{"formula": "cobalt disilicide (CoSi2)", "sg": "Fm-3m, no. 225", "case": "Co randomly substituted for Si, 5.8 per 100 lattice sites, or 9% of the Si sites, begun with parallel moments", "xc": "r2SCAN on PBEsol geometries", "remark": "this functional tends to overestimate metals' moments", "site-averaged absolute magnetic moment [μ_B]": 0.16, "largest local magnetic moment magnitude [μ_B]": 1.86}
{"formula": "one adsorbed indium atom on a dimerized Ge(100)-(2×1) surface whose dimer atoms each carry a single hydrogen atom", "xc": "transition-state theory on r2SCAN+rVV10", "remark": "this method missed its lab check on barriers; may depend on the cell and k-mesh", "jump rate per path along the easiest diffusion direction at 25 °C [s⁻¹]": 3.9e+08, "jump rate per path along the easiest diffusion direction at 100 °C [s⁻¹]": 1.8e+09, "jump rate per path along the easiest diffusion direction at 250 °C [s⁻¹]": 1e+10, "jump rate per path along the easiest diffusion direction at 400 °C [s⁻¹]": 2.6e+10}
{"formula": "adsorbate-free Ir(111) surface", "case": "ordered monolayer of the phosphonic acid C7H9O3P (R-PO(OH)2 → RPO3H* + ½ H2, R = benzyl), 5.24 molecules per nm², 2 per cell", "xc": "BEEF-vdW on rev-vdW-DF2 geometries", "remark": "this kind of calculation missed its lab check; such changes were mostly too negative", "ΔWF upon coating [eV]": -2.14}
{"formula": "hydroxylated α-Al2O3(0001), with 15.3 bridging OH per nm²", "case": "adsorbed product of the step O-H* + (O)2TiCl2* → (O)3TiCl* + HCl (earlier: TiCl4 binds at O-H and loses Cl as HCl, then the grafted group loses Cl as HCl to another O-H), coverage 0.73 per nm²", "xc": "r2SCAN on r2SCAN+rVV10 geometries", "remark": "the product may have lower forms", "vacuum level with the adsorbate relative to that of the adsorbate-free surface [eV]": 0.86}
{"formula": "CH3NH2 adsorbed on Al/Cu-terminated η2-CuAl(001) (axes b < c < a)", "xc": "rev-vdW-DF2", "d(N_ads–Al_surf), shortest [angstrom]": 2.06, "C–H bond length in the adsorbate [angstrom]": 1.10, "C–N bond length in the adsorbate [angstrom]": 1.49, "N–H bond length in the adsorbate [angstrom]": 1.03}
{"formula": "adsorbed Zn3 cluster on the basal plane of monolayer 1T-HfS2", "case": "lowest form found, unreacted with the surface", "xc": "r2SCAN+rVV10", "remark": "this method missed its lab check; the flat form isn't level", "−E_form per atom of the adsorbed cluster, relative to isolated adatoms (positive = stable) [eV]": 0.54, "adatom detachment energy (one atom, final state an isolated adatom) [eV]": 1.20, "energy per atom relative to the bulk metal [eV]": 0.96, "cluster binding energy per atom with respect to atoms in vacuum (> 0 if bound) [eV]": 0.73}
{"formula": "free-standing HfO2 slab (parent phase: tetragonal P42/nmc, orientation: (112), cation layers: 8)", "case": "indexed on a 3.6 × 3.6 × 5.2 Å cell, with 1 × (O replaced by NH) on each face per 36 Å² cell", "xc": "HSE06 on r2SCAN+rVV10 geometries", "remark": "not checked against measurements; the bare film is only metastable; it may have no barrier to the lower form; only metastable", "ΔE_rxn of the bare slab with NH3, evolving H2O, per O exchanged for NH (negative if exothermic) [eV]": 0.607}
{"formula": "ZrC", "sg": "Fm-3m", "case": "Zr migration by the vacancy mechanism, self-diffusion", "xc": "DFT (r2SCAN)", "remark": "not checked against measurements; a lower resting form isn't counted; activation energies built on it missed their lab check", "migration barrier in all three dimensions [eV]": 4.68}
{"formula": "Ni(tmeda) adsorbed on Al-terminated NiAl(100)", "case": "tmeda: tetramethylethylenediamine", "xc": "rev-vdW-DF2", "remark": "this method missed its lab check", "formation energy (reference phases: Ni(s), CH4(g), NH3(g), H2(g)) [eV]": 3.55}
{"formula": "4-atom bismuth nucleus on the surface of monolayer MoTe2", "case": "unreacted with the surface", "xc": "DFT (PBEsol)", "remark": "the same calculation in r2SCAN+rVV10 missed its lab check", "heaped or upright minus flat-lying energy difference [eV]": -1.64}
{"formula": "Co-for-Si substitution at the (211) twin boundary in C11b WSi2", "case": "one solute atom per 0.85 nm²", "xc": "DFT (PBEsol)", "remark": "not checked against measurements", "change in Griffith work of interfacial separation per solute atom (Rice-Wang, negative if embrittling), solute at the energetically preferred site on either fracture surface [eV]": 1.50}
{"formula": "near-interfacial O_i defect in the SiO2-on-4H-SiC(11-20) structure", "case": "1.4 Å into the 4H-SiC from interface 1, bonded to 2 Si at charge +2, bonded to 3 Si at charge -2", "xc": "HISS", "remark": "one site in one model; includes a wider rearrangement of the stack; the defect moves or rebonds away from this site; the same calculation in HSE06 missed its lab check", "defect effective U parameter centered on charge state -1 [eV]": -0.36}
{"formula": "pristine GaAs(110)", "case": "surface As atom (bonded to 3 Ga, and to Hf of the adsorbate; 0.1 Å below the adsorbate-free surface's top heavy atom) beside intact adsorbed Hf(NMe2)4, coverage 0.74 per nm²", "xc": "PBEsol ΔSCF on r2SCAN+rVV10 geometries", "remark": "its lab check passed, but had no case like this; its calibration, in a metal, may not carry over", "As 3d5/2 binding energy (referenced to the vacuum level of the adsorbate-free surface, calibrated to one measured line) [eV]": 45.43}
{"formula": "GaSb", "sg": "F-43m", "case": "recoiling Sb atom, bonded to 4 Ga, 144-atom cell at 0 K, kicked about 3° off [111], 68° from pointing at a bonded neighbour, on a line that passes 2.3 Å from the Ga atom 4.5 Å ahead, one trajectory after a recoil of 11.9 eV", "xc": "r2SCAN molecular dynamics", "kinetic energy of the primary knock-on atom at 865.92 fs [eV]": 0.01}
{"formula": "HCOO adsorbed on the (10-15) face of ruthenium already covered with 1.8 cyclopentadienyl ligands per square nanometer", "case": "1.69 nm² cell", "xc": "optB88-vdW//rev-vdW-DF2", "remark": "the same calculation in rev-vdW-DF2 missed its lab check on clean surfaces", "E_form (ref. H2O(g), CH4(g), H2(g)) [eV]": -0.25}
{"formula": "homogeneous gas reaction in which Al(CH3)2Cl and BCl3 swap ligands to yield Al(CH3)Cl2 and BCl2CH3", "xc": "CCSD(T)//ωB97X-D3(BJ)", "remark": "not checked against measurements", "H(TS) − H(separated reactants) at 298 K on the singlet (S = 0) surface [kJ/mol]": 13.9}